an optimally tuned hybrid (PBE-based) predicts that otavite (cadmium carbonate) (#167) has a tuned share of exact exchange at short range of 31.7 % and a spread of the Wannier function that it's tuned on of 2.31 Å².
an optimally tuned hybrid (PBE-based) gives lanthanum borogermanate (#144) a tuned share of exact exchange at short range of 28.6 % and a spread of the Wannier function that it's tuned on of 1.07 Å².